Simulation summary

We ran GW (G0W0 from PBEsol) on Cs2Li2OIBr (I4mm) and found that its calculated direct gap E_g,dir is 3.086 eV.

When PbZrO3 (P21/m) is calculated with HSE06, the calculated bandgap is 3.9 eV.

When HfSiO4 (P21/m) is calculated with r2SCAN, the θ_D from elastic constants is 485.9 K.

When Sr3PbSe4 (P4/mmm) is calculated with LDA, the ΔH_f is -1.7 eV atom⁻¹.

We ran HSE06+D3(BJ) on HfSeTe (P-3m1) and found that its lowest ω_opt(Γ) (< 0 if imaginary) is 27.87 cm-1.

When WMo2VC4 (Pmm2) is calculated with PBEsol, the ΔH_f is -0.2 eV atom⁻¹.

When WNbMo4 (P-3m1) is calculated with r²SCAN+rVV10, the volume per atom is 16 Å³/atom.

When Pb4SeTe3 (P4/mmm) (+3% biaxial strain in the (110) plane, other dimensions held) is calculated with GFN1-xTB (tight binding), the E_strain is 43.90 meV atom⁻¹ and the average in-plane normal stress (+ tensile, − compressive) is 7.397 GPa.

We ran PBEsol on B2 TiRu (Pm-3m) (-4.5% uniaxial strain along [111]) and found that its electronic DOS in a window of about ±0.2 eV centered on the Fermi energy is 0.255 states/eV per atom, its mean magnitude of the group velocity on the Fermi surface is 7.382 10⁵ m/s, its E_strain is 24.42 meV atom⁻¹ and its uniaxial stress σ (positive in tension) is -12.85 GPa.

We ran optB86b-vdW on In4S3 (R-3m) and found that its volume per atom is 24 Å³/atom.

When NaLiSeO4 (F-43m) is calculated with LAK, the ΔH_f is -1.4 eV atom⁻¹.

When TaTi3C2N2 (P3m1) is calculated with r2SCAN, the electronic DOS in a window of about ±0.2 eV centered on the Fermi energy is 0.305 states/eV per atom.

We ran r2SCAN on alpha′-Ga2S3 (Cc) (at 8 GPa) and found that its lowest ω_opt(Γ) (< 0 if imaginary) is 70.86 cm-1, its mean high-frequency relative permittivity is 6.102 and its static refractive index n(0) averaged over directions is 2.470. In the lab, Ga2S3 (γ, F-43m) at ambient pressure shows an electronic permittivity of 5.8 (298 K, infrared reflectivity).

We ran r2SCAN on HgBiOSe (C2) and found that its ΔH_f is -0.7 eV atom⁻¹.

We ran LDA on ZnGaAsS (R3m) (+2.25% biaxial strain in the (0001) plane) and found that its volume per atom is 21 Å³/atom.

We ran PET-OMat-S (machine-learned potential) on NaAlNH (P63mc) (remark: without LO-TO splitting) and found that its highest-frequency Γ mode without LO–TO splitting is 1646 cm-1.